Computed values

| formula | symmetry | case | functional | result |
|---|---|---|---|---|
| ZrBe2 | P6/mmm | (11-22) surface | r²SCAN+rVV10 | work function 3.84 eV |
| ordered MgSe0.75S0.25 | R3m, rhombohedral | Na in an interstitial position | the study of a defect (r²SCAN+rVV10, against HSE06's band edges) | defect's formation energy in mid-gap, under the growth that favours it 0.11 eV; interstitial's formation energy in mid-gap, from its element -0.35 eV |
| ZnBe2Te3 | Cc, monoclinic | - | r²SCAN+rVV10 | net magnetic moment 0.00 μB per atom |
| BaBe(PO4)F | Cc | (010) surface | HSE06, as a correction to r²SCAN+rVV10 | ionisation energy by HSE06 8.50 eV; electron affinity by HSE06 0.26 eV |
| Na2CdSiO4 | Pc, monoclinic | - | r2SCAN | volume 13.7 Å³ per atom |
| wurtz-stannite Ag2HgGeS4 | - | - | r2SCAN | net magnetic moment 0.00 μB per atom |
| ThAl4C4 | P-3m1 | (01-13) surface | r2SCAN | surface energy 1.49 J/m² |
| BaPaO3 | Pm-3m | - | r²SCAN+rVV10 | formation energy -3.48 eV per atom |